DFT (r2SCAN) gives tetragonal YSc2AlN4 [I-4m2] a calculated band gap of 0.83 eV.